First-principles data

Crystal, Space group, Case, Functional, Remark, Result
La5FeAg2 (010), "Pbam, #55", film 12.2 angstroms in thickness, DFT-PBEsol, -, density of states within about 0.2 eV of the Fermi level 0.987 states/eV per atom
Ti2Rh (110), "I4/mmm, #139", film 4.3 angstroms in thickness, DFT-HSE06, -, density of states within about 0.2 eV of the Fermi level 0.866 states/eV per atom
WIrRh, -, "(010) film, about 9 Å thick (on the ordered crystal's own axes), with Ni for the outermost Ir", DFT-r2SCAN, -, density of states within about 0.2 eV of the Fermi level 0.909 states/eV per atom
AgZnGa, "I4mm, #107", -, DFT-PBEsol, -, density of states within about 0.2 eV of the Fermi level 0.206 states/eV per atom; mean Fermi velocity 13.08 10⁵ m/s
Ta8Nb (110), "I4/mmm, #139", film 13.9 angstroms in thickness, DFT-HSE06, -, density of states within about 0.2 eV of the Fermi level 1.037 states/eV per atom
PtNi3 (11-20), "R-3m, #166", film 6.5 angstroms in thickness, DFT-PBEsol, -, density of states within about 0.2 eV of the Fermi level 1.713 states/eV per atom; spin polarisation near the Fermi level -68.08 %; largest spin moment on one atom 0.826 μB
Sr2Pd (100), "I4/mcm, #140", film 14.9 angstroms in thickness, DFT-PBEsol, doubtful, density of states within about 0.2 eV of the Fermi level 0.490 states/eV per atom
TiTaSn, "I4/mmm, #139", -, r²SCAN+SOC, -, density of states within about 0.2 eV of the Fermi level 0.572 states/eV per atom